Simulation summary

compound, symmetry, system, theory, remark, result
Co, "P63/mmc, no. 194", "free-standing 1.19 nm thick (0001) film, slab of 6 atomic layers, ordered F adlayer (9.6 atoms/nm²) on the top surface, 300 K, transport along [1-100]", DFT-PBEsol, not checked against measurements, width-normalised Sharvin conductance GSh/W 15.7 G₀/nm; ballistic conductance per unit area 1.02 ×10¹⁵ S/m²; (G_bal/A)/(G_bal/A)_bulk 0.941; (σ/τ)/(σ/τ)_bulk at equal constant τ 0.883; relative contribution of the majority spin channel to the total ballistic conductance 43 %
"amorphous multicomponent oxide with In, Ga and Zn cations in a mole ratio of 1:3:2", -, "96 O atoms, defect-free, melt-quenched sample 8", r2SCAN with semicore states, such values missed their lab check; a learned potential made the glass, mean absolute ¹⁷O quadrupolar coupling constant C_Q over all sites 4.12 MHz; mean oxygen-17 quadrupolar coupling magnitude C_Q for the 66 atoms with 3 metal nearest neighbours 4.76 MHz; mean oxygen-17 quadrupolar coupling magnitude C_Q for the 29 atoms with 4 metal nearest neighbours 2.63 MHz